cobalt atom replacing hafnium in a free-standing 1T-HfS2 monolayer; HSE06 hybrid DFT (remark: a charge is only barely stable; such values missed their lab check); (0/+1) charge transition level above the VBM 0.12 eV; (0/+1) charge transition level below the CBM 2.06 eV; (+1/0) transition level referenced to vacuum -6.94 eV
amorphous In-Ga-Zn-O (In:Ga:Zn = 2:1:2), O atom (bonded to 2 In and 2 Ga; 3.70 Å from the defect) at an O vacancy holding one H (charge +1; as H on metal; the missing O was bonded to 2 In and 1 Ga; nearest metals In at 2.0 Å, Ga at 2.0 Å, In at 2.1 Å, Ga at 3.2 Å and Zn at 3.6 Å); LAK on r2SCAN geometries (remark: such values missed their lab check; a learned potential made the glass; includes a lasting rearrangement of the glass); ¹⁷O C_Q 3.53 MHz
Si(100)-(2×1), with one F on each dimer atom, etch step (*Si)2(*SiF)Si• + SF4(g) → (*Si)2(*SiF)SiF + SF3(g) (the dangling bond taking F from SF4), 1.18 nm² cell; HSE06-D3(BJ)//r2SCAN+rVV10 (remark: not checked against measurements); energy of adsorption before reaction (negative = favourable) -0.24 eV; energy of the adsorbed products relative to the separated reactants -1.69 eV
AlAs [#216], interstitial Cu at the As core of the 60° perfect dislocation, Burgers vector 1/2⟨110⟩, line along ⟨110⟩, glide plane (111), core structure: glide set, with a 5/7 ring and a single period, one defect per 16.1 Å of line; HSE06 on r2SCAN geometries (remark: the same calculation in r2SCAN missed its lab check in Si; includes the potential of a charged line, which depends on the cell); Eb to the dislocation (Eb > 0 attractive), EF − E_VBM = 0.65 eV 1.14 eV; Eb to the dislocation (Eb > 0 attractive), EF − E_VBM = 1.65 eV 1.32 eV
amorphous In-Ga-Zn-O (In:Ga:Zn = 3:1:1), In atom (bonded to 6 O; 3.75 Å from the defect) at interstitial H (charge -1; as H on metal; nearest metals Zn at 1.9 Å, In at 1.9 Å, In at 2.1 Å, In at 3.1 Å and In at 3.2 Å); HSE06 on r2SCAN geometries (remark: such values missed their lab check, which had only other elements; a learned potential made the glass; usually not the lowest form at this charge; includes a lasting rearrangement of the glass); ¹¹⁵In NMR quadrupolar coupling parameter C_Q 243 MHz
reaction Ru(CH3)Cp(CO)2* → Ru(CH3)(CO)2* + (Cp)* on Ru(0001) precovered with 6.3 CH3 per nm², periodic surface cell of 1.59 square nanometres; harmonic transition-state theory on r2SCAN+rVV10//rev-vdW-DF2 (remark: the same calculation in rev-vdW-DF2 missed its lab check on clean surfaces' barriers; the layer rearranges into a higher form than its reference, and a lower one may exist; the search may have missed a lower arrangement of the layer; a lower path may have been missed; only an estimate, as no saddle converged; may be too fast, as any rise to the separated fragments isn't counted); log10 kf(200 °C) in s⁻¹ -8.4; log10 kf(300 °C) in s⁻¹ -4.5; log10 kf(400 °C) in s⁻¹ -1.7; log10(reaction probability per collision from the gas) at 300 °C, site blocking by the layer ignored -10.5
product complex of the gas-phase ligand exchange Mo((CH3)3CN)2(N(CH3)2)2 + AlH3 → MoH((CH3)3CN)2(N(CH3)2) + AlH2(N(CH3)2), singlet state; ωB97X-D3(BJ); entropy relative to the separated reactants at 298 K and 1 bar -201.8 J/(mol K); bond length d_N–Al of the additional bond between the two reacting species 1.93 Å; Mayer bond order for the additional inter-reactant N-Al bond 0.64; net Hirshfeld charge on the first reactant moiety 0.16 e
hexagonal La2O3(0001) hydroxylated to 10.0 OH/nm², reaction OH* + NH3 → NH2* + H2O (surface group's replacement), 1.20 nm² simulation cell; r2SCAN+rVV10 (remark: not checked against measurements; a higher saddle may lie on the way; a lower path may exist; the product isn't quite the equation's; the saddle covers only a later part of the step); activation barrier from the adsorbed state 1.37 eV; ETS relative to separated reactants 0.76 eV
B on Ru's site in amorphous Ru50Zr50, mean over sites; PBEsol on r2SCAN geometries (remark: the same calculation in r2SCAN missed its lab check; a learned potential made the glass; only 1 site gave a value; sites were chosen for an easy hop of the host's atom); vacancy-mechanism activation energy referenced to Ru self-diffusion, ΔEm − Eb with Eb positive for attraction 0.49 eV
Si cluster model SiH(SiH3)2-H undergoing Si-H oxidation by HOCl in water, oxidation in a single elementary step, 1 molar etchant, 3 more waters included explicitly; PBE0-D3(BJ)/SMD//B3LYP-D4 (remark: this method missed its lab check; only the oxidant's O transfer was searched, and its Cl transfer may be much faster); log10 of the reaction rate per bond in 1/s from the Eyring equation at 25 °C with 1 M etchant -6.6
interstitial Ti in amorphous AlN, charge state q = 0, lowest-energy site per supercell, averaged over supercells; r2SCAN meta-GGA (remark: this method missed its lab check; a learned potential made the glass); minimum interatomic distance to Ti 1.92 Å
the reaction H2* → 2 H* on Mo(110) precovered with 1.7 PhMe per nm², 1.75 nm² cell; rev-vdW-DF2 (remark: this method missed its lab check on clean surfaces' barriers; the search may have missed a lower arrangement of the layer); activation energy from the adsorbed reactant 0.03 eV; reverse barrier referenced to the products adsorbed separately 1.13 eV; saddle-point energy with respect to the gaseous reactant -0.32 eV